Calculated properties

Within harmonic transition-state theory on RPBE//rev-vdW-DF2, the surface reaction COH_ads → OH_ads + C_ads over Ir(111) is found to have a log10 of the forward rate constant in s⁻¹ at 200 °C of -6.3, a log10 of the forward rate constant in s⁻¹ at 300 °C of -3.0, a log10 of the forward rate constant in s⁻¹ at 400 °C of -0.7 and a log10 of the reverse rate coefficient in s⁻¹ per surface site at 300 °C, for unit coverages of the reacting species of 6.2. CH3C(C)CH* dissociation into CH3CC* and CH* on Ru(10-11) was studied in harmonic transition-state theory on optB88-vdW//rev-vdW-DF2 (remark: the same calculation in rev-vdW-DF2 missed its lab check on barriers), where its log10 of the forward rate constant in s⁻¹ at 200 °C equals 6.5, its log10 of the forward rate constant in s⁻¹ at 300 °C equals 7.6, its log10 of the forward rate constant in s⁻¹ at 400 °C equals 8.4 and its log10 of the reverse rate coefficient in s⁻¹ per surface site at 300 °C, for unit coverages of the reacting species equals 1.1. the reaction CHCHCCHC* → CHCCHC* + CH* on Ni(111) was studied in harmonic transition-state theory on optB88-vdW//rev-vdW-DF2 (remark: the same calculation in rev-vdW-DF2 missed its lab check on barriers; the barrier may be too low, as DFT didn't follow the whole path), where its log10 of the forward rate constant in s⁻¹ at 200 °C equals 0.1, its log10 of the forward rate constant in s⁻¹ at 300 °C equals 2.4, its log10 of the forward rate constant in s⁻¹ at 400 °C equals 4.0 and its log10 of the reverse rate coefficient in s⁻¹ per surface site at 300 °C, for unit coverages of the reacting species equals 3.7. Within harmonic transition-state theory on optB88-vdW//rev-vdW-DF2, SiH3Cl* dissociation to SiH3* + Cl* over Si-terminated TiSi(210) (lattice constants b < c < a) (remark: the same calculation in rev-vdW-DF2 missed its lab check on barriers) is found to have a log10 of the forward rate constant in s⁻¹ at 200 °C of 12.4, a log10 of the forward rate constant in s⁻¹ at 300 °C of 12.5, a log10 of the forward rate constant in s⁻¹ at 400 °C of 12.5, a log10 of the reverse rate coefficient in s⁻¹ per surface site at 300 °C, for unit coverages of the reacting species of 9.5 and a log10 of the reaction probability per incident gas molecule at 300 °C of 0.0. Within harmonic transition-state theory on r2SCAN+rVV10//rev-vdW-DF2, CH3N_ad → CH2N_ad + H_ad on IrSi (011) (Si-terminated, axes b < a < c) (remark: the same calculation in rev-vdW-DF2 missed its lab check on barriers) is found to have a log10 of the forward rate constant in s⁻¹ at 200 °C of 10.5, a log10 of the forward rate constant in s⁻¹ at 300 °C of 10.9, a log10 of the forward rate constant in s⁻¹ at 400 °C of 11.1 and a log10 of the reverse rate coefficient in s⁻¹ per surface site at 300 °C, for unit coverages of the reacting species of 7.3. O2* dissociation to 2 O* on CH2CHCH2/Rh(111) at a coverage of 2.0 CH2CHCH2/nm² (slab cell with a surface area of 1.01 nm²) was studied in harmonic transition-state theory on rev-vdW-DF2 (remark: this method missed its lab check on clean surfaces' barriers), where its log10 of the forward rate constant in s⁻¹ at 200 °C equals 12.4, its log10 of the forward rate constant in s⁻¹ at 300 °C equals 12.5, its log10 of the forward rate constant in s⁻¹ at 400 °C equals 12.6 and its log10 of the reverse rate coefficient in s⁻¹ per surface site at 300 °C, for unit coverages of the reacting species equals -10.5. Within harmonic transition-state theory on r2SCAN+rVV10//rev-vdW-DF2, the reaction SiF4* → SiF3* + F* on Co/Si-terminated CoSi(100) (remark: the same calculation in rev-vdW-DF2 missed its lab check on barriers; DFT didn't follow the whole path; the slab's lower magnetic state isn't used) is found to have a log10 of the forward rate constant in s⁻¹ at 200 °C of 2.2, a log10 of the forward rate constant in s⁻¹ at 300 °C of 3.9, a log10 of the forward rate constant in s⁻¹ at 400 °C of 5.0, a log10 of the reverse rate coefficient in s⁻¹ per surface site at 300 °C, for unit coverages of the reacting species of -1.4 and a log10 of the reaction probability per incident gas molecule at 300 °C of -8.4. Within harmonic transition-state theory on optB88-vdW//rev-vdW-DF2, the surface reaction MoF4(ads) → MoF3(ads) + F(ads) on the Mo/N-terminated (001) plane of β-Mo2N (remark: the same calculation in rev-vdW-DF2 missed its lab check on barriers) is found to have a log10 of the forward rate constant in s⁻¹ at 200 °C of 4.2, a log10 of the forward rate constant in s⁻¹ at 300 °C of 5.8, a log10 of the forward rate constant in s⁻¹ at 400 °C of 6.9 and a log10 of the reverse rate coefficient in s⁻¹ per surface site at 300 °C, for unit coverages of the reacting species of 7.9. Within harmonic transition-state theory on rev-vdW-DF2, Al(CH2CHCH2)Cl2* dissociation into AlCl2* and CH2CHCH2* on the Al/Ni-terminated NiAl(110) surface (remark: this method missed its lab check on barriers) is found to have a log10 of the forward rate constant in s⁻¹ at 200 °C of 8.8, a log10 of the forward rate constant in s⁻¹ at 300 °C of 9.4, a log10 of the forward rate constant in s⁻¹ at 400 °C of 9.9, a log10 of the reverse rate coefficient in s⁻¹ per surface site at 300 °C, for unit coverages of the reacting species of 10.4 and a log10 of the reaction probability per incident gas molecule at 300 °C of 0.0. Co(CH3)Cl* dissociation into CoCl* and CH3* on Co(0001) was studied in harmonic transition-state theory on RPBE//rev-vdW-DF2, where its log10 of the forward rate constant in s⁻¹ at 200 °C equals 7.6, its log10 of the forward rate constant in s⁻¹ at 300 °C equals 8.5, its log10 of the forward rate constant in s⁻¹ at 400 °C equals 9.2 and its log10 of the reverse rate coefficient in s⁻¹ per surface site at 300 °C, for unit coverages of the reacting species equals 6.6. Within harmonic transition-state theory on rev-vdW-DF2, the elementary step CH3OH* → CH3O* + H* at the Al/Rh-terminated (110) surface of RhAl (remark: this method missed its lab check on barriers) is found to have a log10 of the forward rate constant in s⁻¹ at 200 °C of 9.2, a log10 of the forward rate constant in s⁻¹ at 300 °C of 9.8, a log10 of the forward rate constant in s⁻¹ at 400 °C of 10.2, a log10 of the reverse rate coefficient in s⁻¹ per surface site at 300 °C, for unit coverages of the reacting species of 3.2 and a log10 of the reaction probability per incident gas molecule at 300 °C of -0.6. Within harmonic transition-state theory on rev-vdW-DF2, the elementary step CH3NH2* → CH2NH2* + H* at the Al/Sc-terminated (111) surface of Al3Sc (remark: this method missed its lab check on barriers) is found to have a log10 of the forward rate constant in s⁻¹ at 200 °C of -0.4, a log10 of the forward rate constant in s⁻¹ at 300 °C of 1.9, a log10 of the forward rate constant in s⁻¹ at 400 °C of 3.5, a log10 of the reverse rate coefficient in s⁻¹ per surface site at 300 °C, for unit coverages of the reacting species of 2.7 and a log10 of the reaction probability per incident gas molecule at 300 °C of -4.7. Within harmonic transition-state theory on r2SCAN+rVV10//rev-vdW-DF2, the surface reaction CH3C(CH)O_ads → CH3C(C)O_ads + H_ads on single-crystal Mo(321) (remark: the same calculation in rev-vdW-DF2 missed its lab check on barriers) is found to have a log10 of the forward rate constant in s⁻¹ at 200 °C of 10.9, a log10 of the forward rate constant in s⁻¹ at 300 °C of 11.3, a log10 of the forward rate constant in s⁻¹ at 400 °C of 11.5 and a log10 of the reverse rate coefficient in s⁻¹ per surface site at 300 °C, for unit coverages of the reacting species of 3.1. the reaction CCCC* → 2 C2* on Si-terminated C54-TiSi2(111) was studied in harmonic transition-state theory on RPBE//rev-vdW-DF2 (remark: the surface itself rearranges), where its log10 of the forward rate constant in s⁻¹ at 200 °C equals 1.4, its log10 of the forward rate constant in s⁻¹ at 300 °C equals 3.5, its log10 of the forward rate constant in s⁻¹ at 400 °C equals 5.0 and its log10 of the reverse rate coefficient in s⁻¹ per surface site at 300 °C, for unit coverages of the reacting species equals 4.8. the reaction (Cp)* → cyclo[CCHCHCHCH]* + H* on Ni-terminated δ-Ni2Si(100) (axes b < a < c) was studied in harmonic transition-state theory on optB88-vdW//rev-vdW-DF2 (remark: the same calculation in rev-vdW-DF2 missed its lab check on barriers), where its log10 of the forward rate constant in s⁻¹ at 200 °C equals 1.6, its log10 of the forward rate constant in s⁻¹ at 300 °C equals 3.5, its log10 of the forward rate constant in s⁻¹ at 400 °C equals 4.9 and its log10 of the reverse rate coefficient in s⁻¹ per surface site at 300 °C, for unit coverages of the reacting species equals 9.9. Within harmonic transition-state theory on rev-vdW-DF2, the elementary step CH3CH(CH3)NCH* → CH3CH(CH2)NCH* + H* at the Al/Co-terminated (110) surface of CoAl (remark: this method missed its lab check on barriers) is found to have a log10 of the forward rate constant in s⁻¹ at 200 °C of 4.4, a log10 of the forward rate constant in s⁻¹ at 300 °C of 5.8, a log10 of the forward rate constant in s⁻¹ at 400 °C of 6.8 and a log10 of the reverse rate coefficient in s⁻¹ per surface site at 300 °C, for unit coverages of the reacting species of 4.0. the elementary step HfNBr2* → HfNBr* + Br* at the Hf/N-terminated (100) surface of HfN was studied in harmonic transition-state theory on r2SCAN+rVV10//rev-vdW-DF2 (remark: the same calculation in rev-vdW-DF2 missed its lab check on barriers; the program warned about an electronic state), where its log10 of the forward rate constant in s⁻¹ at 200 °C equals 4.1, its log10 of the forward rate constant in s⁻¹ at 300 °C equals 5.6, its log10 of the forward rate constant in s⁻¹ at 400 °C equals 6.7 and its log10 of the reverse rate coefficient in s⁻¹ per surface site at 300 °C, for unit coverages of the reacting species equals 7.4. Within harmonic transition-state theory on rev-vdW-DF2, Al(CH3CH(CH2)CH3)Cl* → AlCl* + CH3CH(CH2)CH3* on the Al-terminated RuAl(100) surface (remark: this method missed its lab check on barriers) is found to have a log10 of the forward rate constant in s⁻¹ at 200 °C of 5.0, a log10 of the forward rate constant in s⁻¹ at 300 °C of 6.4, a log10 of the forward rate constant in s⁻¹ at 400 °C of 7.4 and a log10 of the reverse rate coefficient in s⁻¹ per surface site at 300 °C, for unit coverages of the reacting species of 8.1. Within harmonic transition-state theory on r2SCAN+rVV10//rev-vdW-DF2, Pt(CH2)(CH3)* dissociation into Pt(CH3)* and CH2* on Pt(111) (remark: the same calculation in rev-vdW-DF2 missed its lab check on barriers) is found to have a log10 of the forward rate constant in s⁻¹ at 200 °C of 5.0, a log10 of the forward rate constant in s⁻¹ at 300 °C of 6.3, a log10 of the forward rate constant in s⁻¹ at 400 °C of 7.3 and a log10 of the reverse rate coefficient in s⁻¹ per surface site at 300 °C, for unit coverages of the reacting species of 9.2. Within harmonic transition-state theory on rev-vdW-DF2, the reaction of adsorbed TiI2 with adsorbed H to form adsorbed TiI and adsorbed HI on the Al-terminated (110) facet of Al3Ti (remark: this method missed its lab check on barriers; only an estimate, as no saddle converged) is found to have a lg(kf/s⁻¹) at 200 °C, site-normalised, unit coverages of -8.1, a lg(kf/s⁻¹) at 300 °C, site-normalised, unit coverages of -4.4, a lg(kf/s⁻¹) at 400 °C, site-normalised, unit coverages of -1.8 and a log10 of the reverse rate coefficient in s⁻¹ per surface site at 300 °C, for unit coverages of the reacting species of 12.1. Within harmonic transition-state theory on RPBE//rev-vdW-DF2, decomposition of surface-bound CH3NCCH2 to CH3N* and CH2C* on Ru/Si-terminated CsCl-type RuSi (110) is found to have a log10 of the forward rate constant in s⁻¹ at 200 °C of 3.7, a log10 of the forward rate constant in s⁻¹ at 300 °C of 5.5, a log10 of the forward rate constant in s⁻¹ at 400 °C of 6.7, a log10 of the reverse rate coefficient in s⁻¹ per surface site at 300 °C, for unit coverages of the reacting species of 1.7 and a log10 of the reaction probability per incident gas molecule at 300 °C of -10.0. Within harmonic transition-state theory on r2SCAN+rVV10//rev-vdW-DF2, the reaction Al(N(CH3)2)2* → Al(N(CH3)2)* + N(CH3)2* on Al-terminated Al3Ta(110) (remark: the same calculation in rev-vdW-DF2 missed its lab check on barriers) is found to have a log10 of the forward rate constant in s⁻¹ at 200 °C of 1.1, a log10 of the forward rate constant in s⁻¹ at 300 °C of 3.2, a log10 of the forward rate constant in s⁻¹ at 400 °C of 4.7 and a log10 of the reverse rate coefficient in s⁻¹ per surface site at 300 °C, for unit coverages of the reacting species of 8.8. the reaction Cu(acac)2* → Cu(acac)* + acac* on Al-terminated θ-CuAl2(001) precovered with 3.8 CH3 per nm² (1.83 nm² cell, acac: acetylacetonate) was studied in harmonic transition-state theory on RPBE//rev-vdW-DF2 (remark: the surface itself rearranges; it may split as it lands; the barrier may be far too high, as the path may not begin at the reactant's lowest pose; the layer rearranges into a higher form than its reference, and a lower one may exist; the search may have missed a lower arrangement of the layer; an earlier saddle may be higher; may be too fast, as any rise to the separated fragments isn't counted), where its log10 of the forward rate constant in s⁻¹ at 200 °C equals 8.1, its log10 of the forward rate constant in s⁻¹ at 300 °C equals 9.0 and its log10 of the forward rate constant in s⁻¹ at 400 °C equals 9.6. Within harmonic transition-state theory on rev-vdW-DF2, the reaction SiOC(CH3)(CHC(CH3)(O))* → acac* + Si* on Si-terminated CoSi2(111) (acac: acetylacetonate) (remark: this method missed its lab check on barriers) is found to have a log10 of the forward rate constant in s⁻¹ at 200 °C of 4.8, a log10 of the forward rate constant in s⁻¹ at 300 °C of 6.4, a log10 of the forward rate constant in s⁻¹ at 400 °C of 7.5 and a log10 of the reverse rate coefficient in s⁻¹ per surface site at 300 °C, for unit coverages of the reacting species of 7.3.